Calculations on Ge substituting for As (site 3 of 3) in Ga8P5As3 (space group P1) (1 in 6) with vdW-DF-C09 (remark: doubtful: it includes the strain energy of another functional's geometry) yield a substitution energy of 1.1 eV. With HSE06+BSE, we obtain for KHfO$_{3}$ (space group C2/m) a binding energy of the lowest direct exciton of 2.276 eV, an energy of the lowest bright exciton of 3.631 eV and a refractive index at 589 nm with excitons of 1.966. With r2SCAN+rVV10, we obtain for the (11-20) surface of ScIn3GaN5 (space group R3m) (3.4 Å film) an ionization potential of 4.9 eV. Calculations on the point defect v$_{Ca}^{0}$ (12-fold site) in Ba$_{4}$Ca$_{3}$Mg (space group P4/mmm) (supercell size: 32 atoms) with DFT-r2SCAN (remark: doubtful: it relaxed to a cell whose proportions differ from the given one's by over 8%) yield a density of states within about 0.4 eV of the Fermi level of 1.331 states/eV per atom.